First-principles data

| crystal | case | theory | remark | ⁶⁷Zn isotropic hyperfine parameter A_iso [MHz] | ⁶⁷Zn hyperfine coupling A_xx (smallest-magnitude principal value) [MHz] | ⁶⁷Zn hyperfine principal value (intermediate in magnitude) [MHz] | ⁶⁷Zn hyperfine principal value (largest in magnitude) [MHz] |
|---|---|---|---|---|---|---|---|
| amorphous Ga-Zn oxide (Ga:Zn = 1:1) | Zn atom (neighbours O at 1.92, 1.98, 1.99 and 1.99 Å; nearest metal Zn at 2.97 Å; 4.12 Å from the defect) at an O vacancy holding one H (charge 0; as H on metal; the missing O was bonded to 2 Ga and 1 Zn; nearest metals Ga at 1.9 Å, Ga at 2.0 Å, Zn at 3.4 Å, Ga at 3.7 Å and Ga at 3.7 Å) | HSE06 on r2SCAN geometries | not checked against measurements; a learned potential made the glass; the isotropic part lacks core polarization; this form is never the stable one in HSE06 | 7.8 | 7.5 | 7.7 | 8.3 |
| amorphous indium-zinc oxide (1:3 In:Zn) | Zn atom (neighbours O at 1.96, 1.97 and 2.10 Å; nearest metal In at 2.96 Å; 5.23 Å from the defect) at an O vacancy holding one H (charge 0; as H on metal; the missing O was bonded to 2 In and 2 Zn; nearest metals In at 2.0 Å, Zn at 2.1 Å, Zn at 2.3 Å, In at 2.6 Å and Zn at 2.7 Å) | HSE06 on r2SCAN geometries | not checked against measurements; a learned potential made the glass; it may ionize in a larger cell; the isotropic part lacks core polarization; this form is never the stable one in HSE06 | 228 | 220 | 223 | 243 |
| amorphous mixed oxide of indium, gallium and zinc in the atomic proportions 2:1:3 | Zn atom (neighbours O at 1.89, 1.93, 2.10 and 2.12 Å; nearest metal Zn at 2.89 Å; 2.23 Å from the defect) at an O vacancy holding one H (charge 0; as H on metal; the missing O was bonded to 1 In and 2 Zn; nearest metals Zn at 1.9 Å, In at 2.2 Å, Zn at 2.2 Å, In at 2.8 Å and Zn at 3.1 Å) | HSE06 on r2SCAN geometries | not checked against measurements; a learned potential made the glass; it may ionize in a larger cell; the isotropic part lacks core polarization; this form is never the stable one in HSE06 | 22.9 | 15.8 | 20.7 | 32.1 |
| amorphous gallium-zinc oxide (1:5 Ga:Zn) | Zn atom (neighbours O at 1.90, 1.94 and 2.01 Å; nearest metal Ga at 2.86 Å; 1.89 Å from the defect) at an O vacancy holding one H (charge 0; as H on metal; the missing O was bonded to 1 Ga and 2 Zn; nearest metals Ga at 1.6 Å, Zn at 1.9 Å, Zn at 1.9 Å, Zn at 2.9 Å and Ga at 3.2 Å) | HSE06 on r2SCAN geometries | not checked against measurements; a learned potential made the glass; it may ionize in a larger cell; the isotropic part lacks core polarization; this form is never the stable one in HSE06 | 126 | 118 | 120 | 141 |